HISS predicts that the N_i-Sc_Ga complex in wurtzite GaN (P63mc) (spin magnetic moments of 1 and 0 μB in charge states 0 and -1, respectively) (remark: such barriers missed their lab check, and real ones can be far lower) has a ΔEb for electron capture, q = 0 (classical, from potential energy curves along the configuration coordinate) of 0.12 eV, an activation barrier for capture of an electron at charge 0, Marcus model of 0.01 eV, a classical barrier for hole capture at charge state -1 (configuration-coordinate diagram) of 2.11 eV and a Marcus barrier for valence-band hole capture by the -1 charge state of 0.86 eV. HISS predicts that Pt on Ti's site in rutile TiO2 (P42/mnm) (net spin 0 μB at charge 0 and 1 μB at charge -1) (remark: depends on the cell's size; from an extrapolated curve; such barriers missed their lab check, and real ones can be far lower) has a ΔEb for electron capture, q = 0 (classical, from potential energy curves along the configuration coordinate) of 0.00 eV and an activation barrier for capture of an electron at charge 0, Marcus model of 0.02 eV. HISS predicts that Se on N's site in wurtzite AlN (P63mc) (net spin 0 μB at charge +1 and 1 μB at charge 0) (remark: from an extrapolated curve; such barriers missed their lab check, and real ones can be far lower) has a ΔEb for electron capture, q = +1 (classical, from potential energy curves along the configuration coordinate) of 0.05 eV and an activation barrier for capture of an electron at charge +1, Marcus model of 0.06 eV. HISS predicts that Li on Ga's site next to a vacancy of O in beta-Ga2O3 (C2/m) (on the O site with 3 Ga neighbours at a mean 1.91 Å and the Ga site with 6 O neighbours at a mean 2.00 Å, net spin 1 μB at charge -1 and 0 μB at charge -2, in a metastable form at charge -2) (remark: one charge is never the lowest (negative U); one vibration describes it poorly; the host also self-traps holes; such barriers missed their lab check, and real ones can be far lower) has a classical barrier for hole capture at charge state -2 (configuration-coordinate diagram) of 1.07 eV and a Marcus barrier for valence-band hole capture by the -2 charge state of 0.79 eV. DD-r2SCAN predicts that B on Si's site next to C on Si's site in beta-Si3N4 (P63/m) (net spin 2 μB at charge +1 and 1 μB at charge 0, in a metastable form at charge +1) (remark: from an extrapolated curve; such barriers missed their lab check, and real ones can be far lower) has a classical barrier for hole capture at charge state 0 (configuration-coordinate diagram) of 0.00 eV and a Marcus barrier for valence-band hole capture by the 0 charge state of 0.01 eV. DD-r2SCAN gives the Vac_Ga-Si_As complex in zincblende GaAs (F-43m) (spin magnetic moments of 1 and 0 μB in charge states -1 and -2, respectively) (remark: one charge is never the lowest (negative U); such barriers missed their lab check, and real ones can be far lower) a ΔEb for electron capture, q = -1 (classical, from potential energy curves along the configuration coordinate) of 0.85 eV, an activation barrier for capture of an electron at charge -1, Marcus model of 1.50 eV and a Marcus barrier for valence-band hole capture by the -2 charge state of 0.32 eV. DD-r2SCAN gives a complex of a vanadium atom occupying a silicon lattice site and an arsenic atom occupying a silicon lattice site in 4H-SiC (Si_h–Si_k site pair, M(q = +1) = 1 μ_B, M(q = 0) = 2 μ_B) (remark: from an extrapolated curve; such barriers missed their lab check, and real ones can be far lower) a classical barrier for hole capture at charge state 0 (configuration-coordinate diagram) of 1.10 eV. DD-r2SCAN predicts that the Co_B defect in c-BN (spin magnetic moments of 2 and 3 μB in charge states 0 and -1, respectively) (remark: from an extrapolated curve; such barriers missed their lab check, and real ones can be far lower) has a classical barrier for hole capture at charge state -1 (configuration-coordinate diagram) of 1.74 eV. HSE gives the Vac_O-C_O complex in m-HfO2 (on O bonded to 3 Hf at 2.08 Å on average and O bonded to 3 Hf at 2.08 Å on average, magnetization 1 μB per cell at charge +3 and 0 μB per cell at charge +2, not the lowest-energy form at charge +2) (remark: it has rearranged away from the named sites; one charge is never the lowest (negative U); such barriers missed their lab check, and real ones can be far lower) a ΔEb for electron capture, q = +3 (classical, from potential energy curves along the configuration coordinate) of 1.23 eV and an activation barrier for capture of an electron at charge +3, Marcus model of 0.58 eV. DD-r2SCAN predicts that the Ge_Hf defect in ZrHfO4 (Pc) (spin magnetic moments of 0 and 1 μB in charge states 0 and -1, respectively) (remark: one charge is never the lowest (negative U); one vibration describes it poorly; from an extrapolated curve; such barriers missed their lab check, and real ones can be far lower) has a ΔEb for electron capture, q = 0 (classical, from potential energy curves along the configuration coordinate) of 0.01 eV and an activation barrier for capture of an electron at charge 0, Marcus model of 0.01 eV. HSE gives C on La's site in hexagonal La2O3 (P-3m1) (net spin 0 μB at charge -1 and 1 μB at charge -2, in a metastable form at charge -1) (remark: it has rearranged away from the named sites; one charge is never the lowest (negative U); the same atoms are lower as another defect; the host also self-traps holes; such barriers missed their lab check, and real ones can be far lower) a classical barrier for hole capture at charge state -2 (configuration-coordinate diagram) of 1.84 eV. HISS gives the O_i-Al_Zn complex in ZnGaInO4 (P2/m) (ordered cation arrangement, net magnetization 0 μB (q = +1), 1 μB (q = 0), local-minimum rather than ground-state structure for q = +1) (remark: a lower electronic state was found; one charge is never the lowest (negative U); such barriers missed their lab check, and real ones can be far lower) a classical barrier for hole capture at charge state 0 (configuration-coordinate diagram) of 0.05 eV. HSE predicts that the Sn_Si-Al_Si complex in c-Si (spin magnetic moments of 1 and 0 μB in charge states 0 and -1, respectively) (remark: the pair isn't bound at some charges; from an extrapolated curve; such barriers missed their lab check, and real ones can be far lower) has a ΔEb for electron capture, q = 0 (classical, from potential energy curves along the configuration coordinate) of 0.81 eV, an activation barrier for capture of an electron at charge 0, Marcus model of 1.25 eV, a classical barrier for hole capture at charge state -1 (configuration-coordinate diagram) of 0.02 eV and a Marcus barrier for valence-band hole capture by the -1 charge state of 0.01 eV. HSE predicts that the Te_O defect in bixbyite In2O3 (Ia-3) (spin magnetic moments of 1 and 0 μB in charge states +5 and +4, respectively) (remark: one charge is never the lowest (negative U); it has rearranged away from the named sites; an unsure charge correction; from an extrapolated curve; such barriers missed their lab check, and real ones can be far lower) has a ΔEb for electron capture, q = +5 (classical, from potential energy curves along the configuration coordinate) of 0.31 eV. r²SCAN gives the Pd_Mg defect in MgO (Fm-3m) (spin magnetic moments of 1 and 2 μB in charge states +1 and 0, respectively) (remark: the carrier changes its orbital on the way; such barriers missed their lab check, and real ones can be far lower) a ΔEb for electron capture, q = +1 (classical, from potential energy curves along the configuration coordinate) of 1.10 eV, an activation barrier for capture of an electron at charge +1, Marcus model of 1.43 eV and a Marcus barrier for valence-band hole capture by the 0 charge state of 0.02 eV. HSE predicts that the Vac_O-C_O complex in α-Al2O3 (total spin moment of 1 μB in the -1 charge state and 0 μB in the -2 charge state, with a metastable structure in the -1 charge state) (remark: such barriers missed their lab check, and real ones can be far lower) has a ΔEb for electron capture, q = -1 (classical, from potential energy curves along the configuration coordinate) of 0.65 eV, an activation barrier for capture of an electron at charge -1, Marcus model of 0.69 eV and a Marcus barrier for valence-band hole capture by the -2 charge state of 2.26 eV.